Calculated properties

PdPt$_{2}$Si$_{4}$Ti [Pm], -1.5% biaxial strain in the (001) plane; DFT (r2SCAN); longest distance from Si to its first shell of neighbours 2.704 Å; strain normal to the (001) plane 1.461 %
Ge$_{5}$N$_{8}$Si [Pm], +1.5% uniaxial strain along [010]; DFT (PBE); longest distance from Si to its first shell of neighbours 1.808 Å; mean transverse strain -0.290 %
HfSi$_{4}$Ti$_{3}$ [Pm], -2.4% uniaxial strain along [001]; DFT (PBEsol); longest distance from Si to its first shell of neighbours 2.799 Å; mean transverse strain 0.681 %
GeN$_{4}$Si$_{2}$ [Imma], +2.4% uniaxial strain along [100]; DFT (PBEsol); longest distance from Si to its first shell of neighbours 1.937 Å; mean transverse strain -0.408 %
GeN$_{8}$Si$_{4}$Sn [P1], +2.4% uniaxial strain along [100]; DFT (PBEsol); longest distance from Si to its first shell of neighbours 1.831 Å; mean transverse strain -0.498 %
CePtSi$_{2}$ [Cmcm], -1% biaxial strain in the (100) plane; DFT (PBE); longest distance from Si to its first shell of neighbours 2.438 Å; strain normal to the (100) plane 0.938 %
kyanite (Al$_{2}$O$_{5}$Si); DFT (r2SCAN); longest distance from Si to its first shell of neighbours 1.649 Å
Ge$_{5}$Si$_{3}$Sn$_{2}$ [Imm2]; DFT (r2SCAN); longest distance from Si to its first shell of neighbours 2.444 Å
PtCoGeSi [Pm], +3% biaxial strain in the (100) plane; DFT (PBEsol); longest distance from Si to its first shell of neighbours 2.809 Å; strain normal to the (100) plane -2.189 %
La2HgPbSi2 [Imm2], +0.75% uniaxial strain along [100]; DFT (PBEsol); longest distance from Si to its first shell of neighbours 2.639 Å; mean transverse strain -0.239 %
O$_{4}$SiSn [P2$_{1}$], +1.6% biaxial strain in the (100) plane; DFT (PBE); longest distance from Si to its first shell of neighbours 1.642 Å; strain normal to the (100) plane -1.365 %
GeSiTa [Fdd2], +0.5% uniaxial strain along [100]; DFT (r2SCAN); longest distance from Si to its first shell of neighbours 3.312 Å; mean transverse strain -0.109 %
sinoite (disilicon dinitride oxide); DFT (PBE); longest distance from Si to its first shell of neighbours 1.743 Å
FeB-type TiSi [Pnma], -2.25% biaxial strain in the (001) plane; DFT (PBE); longest distance from Si to its first shell of neighbours 2.749 Å; strain normal to the (001) plane 1.174 %
GeO$_{6}$Si$_{2}$ [C222], +1.6% uniaxial strain along [100]; DFT (PBEsol); longest distance from Si to its first shell of neighbours 1.621 Å; mean transverse strain -0.566 %
Ge$_{2}$Si$_{3}$ [Imm2]; DFT (r2SCAN); longest distance from Si to its first shell of neighbours 2.400 Å
GeSi3O8 [P2/m], +1% biaxial strain in the (001) plane; DFT (PBE); longest distance from Si to its first shell of neighbours 1.836 Å; strain normal to the (001) plane -0.911 %
GeSi$_{7}$Ti$_{4}$ [C2], -1.2% uniaxial strain along [010]; DFT (PBEsol); longest distance from Si to its first shell of neighbours 3.202 Å; mean transverse strain 0.081 %
Ge$_{11}$Si$_{4}$Sn [Pm], -1% biaxial strain in the (010) plane; DFT (r2SCAN); longest distance from Si to its first shell of neighbours 2.539 Å; strain normal to the (010) plane 0.456 %
MoSi$_{4}$W [P2], -1.6% biaxial strain in the (001) plane; DFT (PBEsol); longest distance from Si to its first shell of neighbours 2.697 Å; strain normal to the (001) plane 0.879 %
WTi2VSi4 [Pmm2], -2.25% biaxial strain in the (001) plane; DFT (PBE); longest distance from Si to its first shell of neighbours 3.053 Å; strain normal to the (001) plane 3.000 %
CoGeNi$_{3}$Si$_{3}$ [Pm], +2.4% biaxial strain in the (001) plane; DFT (LDA); longest distance from Si to its first shell of neighbours 2.788 Å; strain normal to the (001) plane -2.362 %
Sn7Si [Cm], +0.75% biaxial strain in the (001) plane; DFT (PBEsol); longest distance from Si to its first shell of neighbours 2.690 Å; strain normal to the (001) plane -0.600 %
Sn3Si5 [C2/c], -1.2% uniaxial strain along [100]; DFT (PBE); longest distance from Si to its first shell of neighbours 2.654 Å; mean transverse strain 0.256 %